First-principles data

When tetragonal SrPtCuGa2 (P4/nmm) (under biaxial strain of +1% in the (001) plane) is calculated with HSE06 (remark: doubtful), the density of states within about 0.2 eV of the Fermi energy is 0.386 states/eV per atom.
When tetragonal Sc2TiZnN (P4/mmm) ([001] axis strained by -4.5%, remaining dimensions unchanged) is calculated with r²SCAN+rVV10, the density of states within about 0.2 eV of the Fermi energy is 0.509 states/eV per atom.